Calculations on cubic CdPoO3 (space group P2_13, cubic) with hybrid DFT (HSE06) yield a computed band gap of 3.73 eV.
With hybrid DFT (HSE06), we obtain for rhombohedral La5OsS3Cl (space group R3m, rhombohedral) a computed band gap of 0.00 eV.
Calculations on hexagonal Rb3Fe2Cl9 (space group P6_3mc, hexagonal) with HSE06+D3 yield a computed band gap of 3.02 eV.
With hybrid DFT (HSE06), we obtain for rhombohedral Rb2Ac3AsS4 (space group R-3m, rhombohedral) a computed band gap of 1.90 eV.
With r²SCAN+U+rVV10, we obtain for hexagonal Rb3Mn2Br7 (space group P6_3, hexagonal) a computed band gap of 3.81 eV.
Calculations on tetragonal ZrOF2 (zirconyl fluoride) (space group P4/mmm, tetragonal) with hybrid DFT (HSE06) yield a computed band gap of 4.97 eV.
Calculations on cubic Ca3NF3 (space group Pm-3m, cubic) with r²SCANh yield a computed band gap of 3.26 eV.
Calculations on cubic CaI2 (calcium iodide) (space group Fd-3m, cubic) with hybrid DFT (HSE06) yield a computed band gap of 4.64 eV. Experimentally, CaI2 (P-3m1) has a band gap of 6.0 eV.